Calculated properties

formula	system	method	remark	change in apparent activation energy relative to the clean surface, both measured from the gas phase [eV]
reaction Ir(acac)(CO)2* + O* → Ir(CH3C(O)CC(CH3)O)(CO)2* + OH* on Ir(111) precovered with 5.0 O per nm²	1.61 nm² cell, acac: acetylacetonate	optB88-vdW//rev-vdW-DF2	the same calculation in rev-vdW-DF2 missed its lab check on clean surfaces' barriers; the clean surface's cell may differ in width	1.04
reaction Rh(acac)(cod)* → Rh(acac)* + cod* on Rh(111) precovered with 2.5 CH3 per nm²	1.57 nm² cell, acac: acetylacetonate, cod: 1,5-cyclooctadiene	RPBE//rev-vdW-DF2	the search may have missed a lower arrangement of the layer; the clean surface's value is doubtful; DFT didn't follow the whole path	-0.31
reaction Ru(acac)2(CO)2* → Ru(acac)(CO)2* + acac* on Ru(0001) precovered with 5.7 NH per nm²	1.59 nm² cell, acac: acetylacetonate	optB88-vdW//rev-vdW-DF2	the same calculation in rev-vdW-DF2 missed its lab check on clean surfaces' barriers; DFT didn't follow the whole path; the clean surface's value is doubtful	0.66
reaction Mo(CH2CHCH2)Cp(CO)2* → MoCp(CO)2* + CH2CHCH2* on Mo(110) precovered with 1.1 (Cp) per nm²	simulation cell of 1.75 nm² in the surface plane	optB88-vdW//rev-vdW-DF2	the same calculation in rev-vdW-DF2 missed its lab check on clean surfaces' barriers; the saddle has no imaginary mode on a rigid slab; the clean surface's value is doubtful	-0.04
reaction Ni(Me-amd)* → Ni* + Me-amd* on Al/Ni-terminated NiAl(110) precovered with 4.3 CN per nm²	0.94 nm² cell, Me-amd: N,N'-dimethylacetamidinate	rev-vdW-DF2	this method missed its lab check on clean surfaces' barriers; the saddle has no imaginary mode on a rigid slab; the layer rearranges into a higher form than its reference, and a lower one may exist; the search may have missed a lower arrangement of the layer	-0.91
surface reaction Al(CH3)3(a) → Al(CH3)2(a) + CH3(a) on Al-terminated θ-CuAl2(001) with a pre-existing CH3 adlayer of density 6.8 nm⁻²	simulation cell of 1.46 nm² in the surface plane	rev-vdW-DF2	this method missed its lab check on clean surfaces' barriers; the surface itself rearranges; the layer rearranges into a higher form than its reference, and a lower one may exist; it binds differently on the clean surface	1.36
reaction Si2H6* → SiH3SiH2* + H* on Si-terminated CoSi2(111) precovered with 3.6 CO per nm²	simulation cell of 1.12 nm² in the surface plane	r²SCAN+rVV10//rev-vdW-DF2	the same calculation in rev-vdW-DF2 missed its lab check on clean surfaces' barriers; the clean surface's value is doubtful; it binds differently on the clean surface	0.83
dissociation of adsorbed Si3H8 into adsorbed SiH3SiH2SiH2 and H on the Si-terminated (111) surface of C54-phase TiSi2 with 8.8 preadsorbed Si atoms per nm²	simulation cell of 1.36 nm² in the surface plane	RPBE//rev-vdW-DF2	it binds differently on the clean surface	0.73